* Mn2HF3 (P42/m): r²SCAN+U highest magnetic moment on any atom 4.25 Bohr magnetons, μ_0M_s 0.00 T, energy advantage of parallel spin alignment over the best alternative arrangement -37 meV per magnetic atom
* Ti<sub>2</sub>WO<sub>6</sub> (P-31m): r²SCAN+U enthalpy of formation -2.8 eV atom⁻¹
* Tl<sub>2</sub>SrTe<sub>2</sub> (R-3m), carriers: both: HSE06 smallest HSE06-calculated vertical energy distance from the hole band to the next band near the VB edge 0.92 eV, average effective mass of the heavier carrier (HSE06) 0.34 m_0
* Ni<sub>2</sub>Cu<sub>3</sub>Be<sub>4</sub>Ga (P4/mmm), spin-orbit: if heavy: r2SCAN smallest principal value of the phonon-limited resistivity tensor at 300 K 6.45 uOhm cm, maximum-to-minimum directional resistivity ratio 1.36, electrical resistivity due to phonon scattering at 77 K in the Ziman approximation, using r2SCAN with any correction for spin-orbit interaction 0.89 uOhm cm, phonon-limited TCR at 300 K (r2SCAN, including any SOC correction) 0.401 % per K, electron transport relaxation time τ<sub>tr</sub> at 300 K (Drude model, r2SCAN, incl. any SOC correction) 13.2 fs, unscreened plasma frequency (r2SCAN, spin-orbit corrected where applicable) 7.23 eV